Simulation summary

MgO in Fm-3m, N on O's site next to a vacancy of Mg, charge -2, spin 1/2, about C4v symmetry, nucleus: O with 6 Mg at 2.07 to 2.13 Å, 3.01 Å from the atom with the most spin, mean of 4 alike
functional: PBEsol on HSE06 geometries
isotropic hyperfine parameter a for ¹⁷O: 1.98 MHz
¹⁷O anisotropic HFCC A_aniso (A∥ = A_iso + 2A_aniso): -0.16 MHz
electric quadrupole interaction constant eQV_zz/h of O-17: 0.36 MHz
∫(ρ↑ − ρ↓) dV over the atom's Voronoi cell: -0.002 electrons

layer of adsorbed CH3C on N-terminated ε-TaN(10-11), 1.12 nm² cell
functional: r²SCAN+rVV10//rev-vdW-DF2
remark: not checked against measurements; the surface itself rearranges; at best metastable in rev-vdW-DF2; a forced packing, past saturation
integral formation energy per adsorbate at 12.5 nm⁻², CH4(g)/H2(g) references: 3.07 eV

rs-Al0.75Sc0.25N doped with 12.5 cat.% Ca and compensated by V_N on 4.17% of the N sites, stress-free, one quasi-random Al30Sc12Ca6N46 cell
functional: LDA
remark: not checked against measurements
unit-cell dimension a: 4.242 Å

an O vacancy in a stack of amorphous HfO2 and amorphous SiO2 between TiN(001) electrodes with 1.7 more O per nm², 11.4 Å from the electrode's outer plane at interface 1 (with the amorphous HfO2) and 0.8 Å from the boundary between the oxides, in the amorphous HfO2, at a site bonded to 2 Hf + 1 Si, 8.6×10¹³ per cm²
functional: LAK
remark: one site in one model; not checked against measurements
defect formation energy at the electrode Fermi level, referenced to O2 molecules: 6.03 eV
energy to transfer this site's O into an inner interstitial site of the electrode (negative if energetically favourable): 7.76 eV
oxygen scavenging energy of this site, with the O filling an existing N vacancy of the electrode (negative = favorable): 1.55 eV
energy change on moving this site's O atom to the closer interface (negative if energetically favorable): 1.02 eV

In-Ga-Zn oxide (amorphous, 5:1:6 metal atomic ratio), O atom (neighbours Zn at 1.91 Å (which has 4 O), Zn at 1.98 Å (4 O), In at 2.10 Å (4 O); 1.74 Å from the defect) at an O vacancy (charge +2; the missing O was bonded to 2 In and 2 Zn; nearest metals In at 2.2 Å, Zn at 2.2 Å, Zn at 2.2 Å, In at 2.3 Å and Zn at 3.6 Å), 1 eV broadening, energy scale calibrated to ZnO's measured peak
functional: r²SCAN with a full core hole
remark: such values missed their lab check; a learned potential made the glass; includes a lasting rearrangement of the glass
leading-edge position of the O K-edge XAS at σ_abs = 0.25 Mb: 531.32 eV
centroid energy of the O K-edge absorption spectrum between 528 and 548 eV: 538.37 eV
location of the 1st of 4 maxima in the O K-edge absorption cross-section: 533.1 eV
hν at the 2nd of 4 O K-edge absorption maxima: 539.8 eV
energy position of peak 3 of 4 in the O K-edge absorption spectrum: 541.7 eV
energy of the 4th of 4 peaks in the oxygen K-edge X-ray absorption spectrum: 544.6 eV

gaseous ZrCp(OH), name: (cyclopentadienyl)(hydroxo)zirconium
functional: ωB97M-V without VV10//ωB97X-D3(BJ)
μ_tot: 0.12 D

reaction SiFI3* → SiI3* + F* on Ru/Si-terminated CsCl-type RuSi(110)
functional: r²SCAN+rVV10//rev-vdW-DF2
remark: not checked against measurements
reaction energy at infinite separation of the adsorbed species: -0.90 eV

GaN (gallium nitride) in P63mc, Mg substituting for Ga at a mixed (a+c) threading dislocation, Burgers vector 1/3⟨11-23⟩, line along [0001], glide plane (1-100), lowest core structure found, one defect per 10.4 Å of line
functional: r2SCAN
remark: this method missed its lab check in Si; may not be converged with the cell's size; an atom probe ranks the edge and mixed cores the other way
segregation energy to the dislocation for charge state -1, sign chosen so that positive means attraction: 0.94 eV
segregation energy to the dislocation for charge state 0, sign chosen so that positive means attraction: 1.65 eV

AlN(10-10), with one NH2 on each top Al and one H on each top N, after replacing 4.3 NH2 per nm² by Cl, reaction NH2(surface) + HCl(g) → Cl(surface) + NH3(g), 0.93 nm² cell
functional: RPBE//r²SCAN+rVV10
remark: not checked against measurements
ΔEr averaged over coverage from 0 to this value: -0.95 eV
mean energy change of the reaction on going from 2.2 nm⁻² to this coverage: -0.92 eV

reduced-density amorphous InGaZnO4 (ρ = 4.75 g cm⁻³), O atom (bonded to 1 In, 1 Ga and 1 Zn; 3.38 Å from the defect) at interstitial H (charge +1; as a hydroxyl; nearest metals Ga at 2.4 Å, In at 2.6 Å, Zn at 2.8 Å, Ga at 3.2 Å and Zn at 3.3 Å)
functional: r2SCAN
remark: not checked against measurements; a learned potential made the glass; without the cell's charged background, about 0.2 eV higher per unit of positive charge; with the core hole its sign may differ
initial-state contribution to the O 1s binding energy shift from the average over O atoms in the defect-free film: 0.48 eV
ΔEB(O 1s, initial state) with respect to the same site in the defect-free cell: 0.09 eV

monolayer MoS2, with one top S in 16 missing, etch step Br2(g) → Br (held as an anion, near the surface but with no covalent bond to it) + Br (on 3 Mo) (Br2 breaking its Br-Br bond), 1.40 nm² cell
functional: r²SCAN+rVV10
remark: not checked against measurements
reaction energy from separated reactants to product: -2.07 eV

the gas-phase reaction CH2CHCHCCH2 → CH2CHCCCH2 + H
functional: ωB97M-V//PBE0-D3(BJ)
remark: not checked against measurements
enthalpy of reaction at 298 K: 362.6 kJ/mol

clean cobalt (0001) surface, ordered monolayer of the phosphonic acid C8H19O3P (R-PO(OH)2 → RPO3* + H2, R = octyl), 3.17 molecules per nm², 1 per cell
functional: rev-vdW-DF2
remark: not checked against measurements; uncertain by about 0.2 μB
spin moment change Δms of the FM slab on coating: 0.1 μB per molecule

reaction TaOBr2(g) + e⁻ → TaOBr⁺(g) + Br(g) + 2e⁻
functional: CCSD(T)//ωB97X-D3(BJ)
remark: not checked against measurements
0 K thermochemical threshold energy: 12.38 eV

wz-AlN containing Mg and Zr at overall cation-site fractions of 12.5% and 12.5%, with the dopants arranged in unbroken columns along [0001], stress-free, Al36Mg6Zr6N48 cell, single domain
functional: PBEsol
remark: the same calculation in r2SCAN+rVV10 missed its lab check
piezoelectric strain coefficient d33: 11.9 pm/V
piezoelectric strain coefficient d31: -4.6 pm/V
piezoelectric strain coefficient d15: -3.2 pm/V
substrate-clamped piezoelectric response d33,f along c: 7.90 pm/V

metathesis reaction ZnCl2 + AlH3 → ZnHCl + AlH2Cl in the gas phase
functional: collision theory for hard spheres 5 Å across
remark: not checked against measurements; no saddle was found, and the real rate may be far lower
upper-bound log₁₀[k∞(100 °C)/(cm³ molec⁻¹ s⁻¹)]: -9.4
upper-bound log₁₀[k∞(200 °C)/(cm³ molec⁻¹ s⁻¹)]: -9.3
upper-bound log₁₀[k∞(300 °C)/(cm³ molec⁻¹ s⁻¹)]: -9.3
upper-bound log₁₀[k∞(400 °C)/(cm³ molec⁻¹ s⁻¹)]: -9.2

α-cristobalite SiO2(101) with 2.4 OSiMe3 and 2.4 OH per nm², C atom (in C2HF3O2; bonded to 2 O and C, and to C of the surface) of reacted CF3COOH (turned into C3H4F3O2 (with CH3 from the slab, on Si)), coverage 0.61 per nm²
functional: HSE06 ΔSCF on r²SCAN+rVV10 geometries
remark: its lab check passed, but had no case like this; one of several forms of this termination; other products may be lower
C 1s XPS binding energy referred to the vacuum level of the surface before adsorption and calibrated to a single measured peak: 293.76 eV

elementary step CH3CN* + O* → CH2CN* + OH* on Cu(111)
functional: r²SCAN+rVV10//rev-vdW-DF2
remark: not checked against measurements
reaction energy at infinite separation of the adsorbed species: -0.18 eV

gaseous BFCl⁺, singlet, cation of: chlorofluoroboron
functional: ωB97X-D3(BJ)
B–F interatomic distance: 1.236 Å
B–Cl interatomic distance: 1.607 Å
Cl–B–F angle: 180 deg

NH2NH* → NHNH* + H* on Ru(0001) precovered with 11.8 O/nm², 1.02 nm² cell
functional: optB88-vdW//rev-vdW-DF2
remark: not checked against measurements
reaction energy at infinite separation of the adsorbed species: 1.05 eV

an extra Na atom in amorphous TiSi2O6, charge +1, mean over cells
functional: r2SCAN
remark: a learned potential made the glass
QTAIM charge of Na at the transition state of migration: 0.91 e
M_tot (migration transition state): 0 Bohr magnetons
nearest-neighbour distance of Na at the migration saddle point: 2.13 Å
host strain energy at the saddle point of the hop: 0.54 eV

Sr-substituted polar orthorhombic ZrO2 with Sr on 3.12% of cation sites and 1.56% of the O sites vacant to compensate it, clamped to the polar phase's (111) plane at +3% biaxial strain, in its own lowest orientation, one quasi-random Zr31SrO63 cell
functional: r2SCAN
remark: not checked against measurements
energy difference from the polar Pca2_1 film, E − E_film(Pca2_1): 0.0 meV per formula unit

gas-phase reaction HfCl4 + Si(OH)2(OSiH3)2 → Hf(OSi(OH)(OSiH3)2)Cl3 + HCl, second reactant: a molecular model of a geminal silanol; surface modeled: silica
functional: r²SCAN-D4//ωB97X-D3(BJ)
remark: not checked against measurements; the new group bends back onto the metal, which a surface may not allow
ΔH_rxn at 298 K: -11.6 kJ/mol

NH2/NH-terminated a-Si3N4 (4.3 NH2 nm⁻², 4.3 NH nm⁻²), etch step (*N)3Si(NH2) + HF(g) + NH3(g) → (*N)3SiF + NH3(g) + NH3(g) (HF replacing NH2, with NH3 as the proton's relay), at the Si that starts bonded to N at 1.72, N at 1.75, N at 1.77 and N at 1.77 Å, whose 1.72 Å bond breaks, 1.16 nm² cell
functional: r²SCAN+rVV10
remark: one patch of a glass that a learned potential made; one site of one small amorphous model; the surface is metastable, as it has a lower form
transition-state ZPVE relative to that of the separated reactants: 0.17 eV